Simulation summary

Mo(N(CH₃)₂)4 + N₂H₄ → Mo(N(CH₃)₂)3(NH₂NH) + HN(CH₃)₂ (gas phase)
functional: ωB97X-D3(BJ)
Mo-N distance (reacting bond in the first reactant): 1.93 Å
Mo-N Mayer bond order (reacting bond in the first reactant): 0.96
Hirshfeld charge on the Mo in the first reactant: 0.64 e
H-N distance (reacting bond in the second reactant): 1.02 Å
H-N Mayer bond order (reacting bond in the second reactant): 0.99